Simulation summary

BiPtY (space group F4̄3m), uniaxial strain ∥ [001]: +1.6% by LDA (remark: without LO-TO splitting) => highest Γ-point phonon frequency 170 cm⁻¹
RuCo3Si8 (space group R-3m) by PET-OMat-S (machine-learned potential) (remark: without LO-TO splitting) => highest Γ-point phonon frequency 364 cm⁻¹